Calculations on intermetallic ScPd₂Ni (space group P4/mmm) (AFM, alternating (100) planes) with BEEF-vdW yield a net spin moment of 0.00 Bohr magnetons per atom.

In the lab, TiNi2Al (Fm-3m) shows a band gap of 0 eV (Heusler, a metal, no gap). Calculations on L21-TiNi₂Al with LDA (VWN) yield a calculated energy gap of 0.00 eV.

Calculations on VNi₄S₄ (vanadium nickel sulfide) (space group I4̄2m) (fixed HfNi₄S₄ cell) with PBEsol yield a mean density of states in a window of roughly ±0.2 eV centred on EF of 1.115 states/eV per atom.

With SOGGA11, we obtain for intermetallic MnCoBi₃ (space group Cmmm) (under +1.8% shear between [001] and [010]) a mean density of states in a window of roughly ±0.2 eV centred on EF of 0.657 states/eV per atom, a spin polarization near the Fermi level of -12.30 % and a largest single-site spin moment (m_max) of 3.666 Bohr magnetons.

With rev-vdW-DF2, we obtain for AsFBr2 (space group Cm) an average volume per atom of 27.4 Å^3/atom.

Calculations on intermetallic HfAu₄Ag (space group C2/m) with PBEsol yield a formation energy of -0.31 eV per atom.

Calculations on ZrTi₃Ge₂ (zirconium titanium germanide) (space group Fmm2) (+1.6% strain applied along the [100] axis) with r²SCAN yield an a-axis length of 5.248 Å, a b of 9.025 Å, a c-axis length of 8.773 Å, a mass density of 6.075 g/cm3, a mean NN distance of 2.676 Å and a minimum distance from Ge to its nearest neighbors of 2.624 Å.

With AK13, we obtain for C₃₂H₂₂CuN₈O₄S₄ (space group P1) (at a pressure of 4 GPa) (remark: doubtful) a direction-averaged hole mass mh (harmonic mean) of 2.639 m_e.

With HSE06, we obtain for BaCa₂Zn₂CdSn (space group R3m) a formation energy of -0.34 eV per atom.

With PBEsol, we obtain for PdSi2 (space group Pnnm) a mean density of states in a window of roughly ±0.2 eV centred on EF of 0.300 states/eV per atom, a G_Hill of 54.57 GPa, a Young's modulus E in the Hill approximation of 145.6 GPa, a relative total energy (C2/m phase taken as zero) of -40.69 meV/atom, a VRH Poisson's ratio of 0.334 and a polycrystalline longitudinal sound velocity of 6.149 km s⁻¹.

Calculations on TiSiO4 (space group I41/a) (+4.5% uniaxial strain along [110], other dimensions held) with revTPSS (remark: doubtful) yield a direction-averaged hole mass mh (harmonic mean) of 1.375 m_e.

When WO3 (P21/c) at ambient pressure is measured, the electron mass is 0.9 m_e (298 K, approximate value). With r²SCAN, we obtain for WO3 (space group Pm-3m) (at 10 GPa) (remark: doubtful) an effective mass of electrons of 0.26 m_e.

Calculations on Sn₂Ge (tin germanide) (space group Fm3̄m) with LDA yield a calculated energy gap of 0.00 eV.

With r²SCAN, we obtain for Ti2WAl2 (space group C2/m) (+2.4% biaxial strain in the (001) plane) a mean density of states in a window of roughly ±0.2 eV centred on EF of 0.730 states/eV per atom, a strain energy of 17.09 meV/atom and an average in-plane stress (tensile positive) of 6.758 GPa.

With v2-sregTM, we obtain for BaPbTa₂O₆ (barium lead tantalum oxide) (space group P4/mmm) a mean density of states in a window of roughly ±0.2 eV centred on EF of 0.341 states/eV per atom.

With HSE06+D3, we obtain for AgC₆F₅ (space group Cmcm) (under +3.38% shear between [001] and [100]) an effective mass of electrons of 1.47 m_e.

Calculations on intermetallic V₈Au (space group I4/mmm) (+1% strain applied along the [001] axis) with r²SCAN yield an a-axis length of 8.899 Å, a c-axis length of 3.122 Å, a mass density of 8.120 g/cm3, a mean NN distance of 2.549 Å, a minimum distance from Au to its nearest neighbors of 2.691 Å and a distance from gold to the furthest atom in its first coordination sphere of 3.122 Å.

Calculations on NbPdNO (space group P4/nmm) (fixed NbNiNO cell) with LDA yield a mean density of states in a window of roughly ±0.2 eV centred on EF of 0.369 states/eV per atom.

Calculations on intermetallic Ir₄Rh₅Ni (space group P4/mmm) (-1% strain applied along the [001] axis) with r²SCAN yield an a-axis length of 2.710 Å, a c-axis length of 18.55 Å, a mass density of 16.36 g/cm3, a mean NN distance of 2.652 Å, a minimum distance from Ni to its nearest neighbors of 2.556 Å and a distance from nickel to the furthest atom in its first coordination sphere of 2.710 Å.

Calculations on TiPtO₄ (titanium platinum oxide) (space group Imm2) with r2SCAN+D3(BJ) yield a formation energy of -1.99 eV per atom.

Calculations on intermetallic NiCu (space group P3m1) with PBEsol yield a mean density of states in a window of roughly ±0.2 eV centred on EF of 1.147 states/eV per atom, an average Fermi velocity of 2.506 10⁵ m/s, a spin polarization near the Fermi level of -61.22 % and a largest single-site spin moment (m_max) of 0.424 Bohr magnetons.

Calculations on Ca2IrNi3P4 (space group P-4m2) with PBEsol yield a mean density of states in a window of roughly ±0.2 eV centred on EF of 0.564 states/eV per atom.

Calculations on Zr3AlS (space group Cmcm) with r²SCAN yield a calculated energy gap of 0.00 eV.

Calculations on La2Ni2SnSiC2 (space group P4mm) with PBEsol (remark: without LO-TO splitting) yield a maximum zone-center phonon frequency (no LO-TO splitting) of 789 cm-1.

Calculations on Sn₃Bi₆SbAs₂ (space group C2/m) with PET-MAD-S 1.6 (machine-learned potential) yield an average volume per atom of 30.2 Å^3/atom.

With revTPSS, we obtain for Kr (space group Fm3̄m) (remark: doubtful) a direction-averaged hole mass mh (harmonic mean) of 2.871 m_e.

Calculations on Al5P2As2Sb (space group R3m) with HSEsol yield a calculated energy gap of 0.88 eV.

Calculations on n-decane (C₁₀H₂₂) (at a pressure of 1 GPa) with CAM-B3LYP yield a calculated energy gap of 11.44 eV.

With PBEsol, we obtain for KLaFeCl₆ (potassium lanthanum iron chloride) (space group P312) a largest single-site spin moment (m_max) of 3.480 Bohr magnetons.

Calculations on MgCoSn2O6 (space group R3) with r2SCAN+rVV10 (remark: doubtful: it includes the strain energy of another functional's geometry) yield a formation energy of -1.98 eV per atom.

With r²SCAN, we obtain for In₄NSb₃ (space group R3m) (at a pressure of 3 GPa) a ΔV/V0 of -5.406 %.

With SCAN+rVV10, we obtain for TmMn2Sn2 (space group I4/mmm) a net spin moment of 1.72 Bohr magnetons per atom.